compound & symmetry & functional & result \\
\hline
Mo2Si4O7(PO4)4 & P-1 & r2SCAN+U & shortest P–O bond length 1.50 Å; shortest Si–O bond length 1.59 Å; shortest Mo–O bond length 1.67 Å \\
CdIn4As4S & R3m & r2SCAN+rVV10 & shortest In–S bond length 2.51 Å; shortest Cd–As bond length 2.59 Å; shortest In–As bond length 2.61 Å \\
PrY$_3$S$_6$ & P2$_1$/m & DFT-r2SCAN & shortest Y–S bond length 2.66 Å; shortest Pr–S bond length 2.92 Å \\
CaMnO$_8$Se$_2$ & I-4m2 & r2SCAN+U & shortest Se–O bond length 1.64 Å; shortest Mn–O bond length 2.31 Å; shortest Ca–O bond length 2.34 Å \\
Ba2SrV2O8 & R3m & DFT-r2SCAN & shortest V–O bond length 1.69 Å; shortest Sr–O bond length 2.53 Å; shortest Ba–O bond length 2.58 Å \\
Ag3InGa2Se6 & I-4 & r2SCAN+rVV10 & shortest Ga–Se bond length 2.41 Å; shortest In–Se bond length 2.59 Å; shortest Ag–Se bond length 2.62 Å \\
BF$_5$Mn & C2/c & r2SCAN+U & shortest B–F bond length 1.40 Å; shortest Mn–F bond length 1.98 Å \\
B$_4$Ti$_3$ & Immm & DFT-r2SCAN & d$_{NN}$(B–B) 1.77 Å; shortest Ti–B bond length 2.32 Å \\
BaGe7P12 & R-3 & DFT-r2SCAN & d$_{NN}$(P–P) 2.19 Å; shortest Ge–P bond length 2.30 Å; shortest Ba–P bond length 3.54 Å \\
Ba3CoRu2O9 & Cmcm & r2SCAN+U & shortest Ru–O bond length 1.90 Å; shortest Co–O bond length 2.06 Å; shortest Ba–O bond length 2.88 Å \\
Cd2Sn2AsP3 & C2 & r2SCAN+rVV10 & shortest Sn–P bond length 2.52 Å; shortest Cd–P bond length 2.56 Å; shortest Sn–As bond length 2.60 Å \\
Ba$_4$LiO$_{12}$Sb$_3$ & Im-3m & DFT-r2SCAN & shortest Sb–O bond length 1.90 Å; shortest Li–O bond length 2.22 Å; shortest Ba–O bond length 2.91 Å \\
Sr3SnTe4 & P4/mmm & r2SCAN+rVV10 & shortest Sn–Te bond length 3.24 Å; shortest Sr–Te bond length 3.28 Å \\
PbV2O6 & C2/m & r2SCAN+rVV10 & shortest V–O bond length 1.63 Å; shortest Pb–O bond length 2.41 Å \\
double perovskite strontium magnesium molybdate & I4/m & DFT-r2SCAN & shortest Mo–O bond length 1.91 Å; shortest Mg–O bond length 2.06 Å; shortest Sr–O bond length 2.61 Å \\
Ag$_6$F$_{12}$Si & R-3 & DFT-r2SCAN & shortest Si–F bond length 1.70 Å; shortest Ag–F bond length 2.16 Å \\